Computed values

PtS4Ti in P2/m
functional: r2SCAN+D3(BJ)
remark: doubtful
electron band mass: 0.51 m₀

BaMoSe4 in I41/a
functional: GGA-PBEsol
electron band mass: 1.12 m₀

H2I4LaSc in C2/m
functional: vdW-DF-C09
electron band mass: 1.60 m₀

B-O5Ta2, -4.5% uniaxial strain along [100]
functional: HSE
electron band mass: 1.25 m₀